Task: estimate the EAM (force field) result for tetragonal TaNiCo$_{2}$ (P4/mmm).
Answer: volume 12.2 Å³/atom

Task: estimate the HSE result for rhombohedral In$_{3}$GaAl$_{3}$P$_{7}$ (R3m) (-1% equibiaxial strain in (0001)).
Answer: (0001) out-of-plane strain 0.542 %

Q: What does mBEEF give for cubic Kr (Fm$\bar{3}$m) (at 2 gigapascals)?
A: The calculated min. direct gap is 8.733 eV.
Experiment gives Kr (solid, Fm-3m) at ambient pressure a band gap of 11.6 eV (single crystal).

Task: estimate the GGA-PBEsol result for KNi2Se2 (I4/mmm).
Answer: D(E) averaged from about 0.2 eV below to about 0.2 eV above E$_{F}$ 1.084 states/eV per atom, arithmetic mean of the Voigt and Reuss shear moduli 20.59 GPa, Young's modulus (Voigt–Reuss–Hill average) 53.75 GPa, elastic modulus C$_{11}$ 92.90 GPa, elastic modulus C$_{12}$ 28.43 GPa and elastic modulus C$_{13}$ 35.01 GPa